Calculated properties

TlMnNiF6 [Imma] by PBE+U => ΔE_f -2.50 eV per atom
ScCuNF [P3m1, trigonal] by DFT-r2SCAN => ΔE_f -1.61 eV per atom
Cd2HfSnO6 [R3] by DFT-PBE => ΔE_f -1.92 eV per atom
Pb4C3Ge [P3m1, trigonal] by r²SCAN+rVV10+SOC (remark: doubtful: it includes the strain energy of another functional's geometry) => ΔE_f 1.28 eV per atom
VMnAl2B2 [Amm2] by PET-OMat-S (machine-learned potential) => ΔE_f -0.44 eV per atom
Nb2TiVO8 [Cm] by DFT-r2SCAN (remark: doubtful: it includes the strain energy of another functional's geometry) => ΔE_f -2.89 eV per atom
AuNi [P4/mmm, tetragonal], moments aligned ferromagnetically by DFT-PBE => ΔE_f 0.09 eV per atom
RuPtGeSi [Pmn21, orthorhombic] by DFT-r2SCAN (remark: doubtful: it includes the strain energy of another functional's geometry) => ΔE_f -0.54 eV per atom
MoTaC2 [Imm2, orthorhombic] by DFT-PBEsol => ΔE_f -0.24 eV per atom
SrCaHfTiO6 [F-43m] by DFT-PBEsol (remark: doubtful: it includes the strain energy of another functional's geometry) => ΔE_f -3.31 eV per atom
half-Heusler LuNiBi [F-43m] by DFT-PBE => ΔE_f -0.59 eV per atom
Zn6S4SeTe [P3m1] by SevenNet-0 (machine-learned potential) => ΔE_f -0.70 eV per atom